Simulation summary

crystal; space group; case; theory; remark; result
rutile TiO2; P42/mnm; Ag on Ti's site, with the pure elements as reservoirs; DFT-HSE06; "a hybrid suits this metal reservoir poorly; not checked against measurements"; "ΔHf (EF = E_VBM + Eg/2) 10.82 eV; stable charge state q at midgap EF -2 e; defect formation energy of the +1 charge state for EF at the valence band edge 11.55 eV; defect formation energy of the 0 charge state for EF at the valence band edge 12.19 eV; defect formation energy of the -1 charge state for EF at the valence band edge 13.01 eV; defect formation energy of the -2 charge state for EF at the valence band edge 14.23 eV"
zincblende gallium(III) phosphide; No. 216; tin at the phosphorus position, Δμi = 0 for all elements, relative to the elemental phases; r2SCAN with HSE06 band edges; not checked against measurements; "ΔHf (EF = E_VBM + Eg/2) 2.32 eV; stable charge state q at midgap EF -1 e"
ordered In0.125Al0.875N; No. 8; silicon at the aluminum position, chemically ordered alloy, 4b position with a first shell of 4 N at a mean radius of 1.89 Å, each μ fixed at its elemental-phase value; rev-vdW-DF2 with HSE06 band edges; not checked against measurements; "ΔHf (EF = E_VBM + Eg/2) 0.26 eV; stable charge state q at midgap EF 1 e"
ordered Ga0.125Al0.875N; No. 8; ruthenium at the aluminum position, chemically ordered alloy, 4b position with a first shell of 4 N at a mean radius of 1.89 Å, each μ fixed at its elemental-phase value; DFT-HSE06; "a hybrid suits this metal reservoir poorly; not checked against measurements"; "ΔHf (EF = E_VBM + Eg/2) 6.26 eV; stable charge state q at midgap EF 1 e; defect formation energy of the +2 charge state for EF at the valence band edge 2.86 eV; defect formation energy of the +1 charge state for EF at the valence band edge 3.64 eV; defect formation energy of the 0 charge state for EF at the valence band edge 6.36 eV; defect formation energy of the -1 charge state for EF at the valence band edge 9.75 eV"
cubic yttria; No. 206; molybdenum at an interstitial site, Δμi = 0 for all elements, relative to the elemental phases; DFT-HSE06; "a lower state may be missing; a hybrid suits this metal reservoir poorly; not checked against measurements"; "ΔHf (EF = E_VBM + Eg/2) 3.19 eV; stable charge state q at midgap EF 3 e; defect formation energy of the +5 charge state for EF at the valence band edge -7.77 eV; defect formation energy of the +4 charge state for EF at the valence band edge -6.71 eV; defect formation energy of the +3 charge state for EF at the valence band edge -5.29 eV; defect formation energy of the +2 charge state for EF at the valence band edge -2.34 eV"
α-aluminum oxide; -; sulfur at the oxygen position, Δμi = 0 for all elements, relative to the elemental phases; rev-vdW-DF2 with HSE06 band edges; not checked against measurements; "ΔHf (EF = E_VBM + Eg/2) 7.02 eV; stable charge state q at midgap EF 0.00 e"
alpha-stannous oxide; No. 129; cobalt at the tin position, Δμi = 0 for all elements, relative to the elemental phases; r2SCAN+rVV10 with HSE06 band edges; "an unsure finite-size correction; not checked against measurements"; "ΔHf (EF = E_VBM + Eg/2) 1.30 eV; stable charge state q at midgap EF 0.00 e"
alpha-quartz silicon dioxide; No. 154; aluminum at the silicon position, Δμi = 0 for all elements, relative to the elemental phases; DFT-HSE06; "a lower state may be missing; not checked against measurements"; "ΔHf (EF = E_VBM + Eg/2) 0.75 eV; stable charge state q at midgap EF -1 e; defect formation energy of the +1 charge state for EF at the valence band edge 3.12 eV; defect formation energy of the 0 charge state for EF at the valence band edge 3.32 eV; defect formation energy of the -1 charge state for EF at the valence band edge 4.65 eV"